{"formula": "SiF2(CH3)2 adsorbed on W(110)", "xc": "rev-vdW-DF2", "minimum adsorbate–surface F–W distance [angstrom]": 2.45, "d(C–Si) in the adsorbate [angstrom]": 1.84, "r_max(Si–F), adsorbate-internal bonds [angstrom]": 1.65}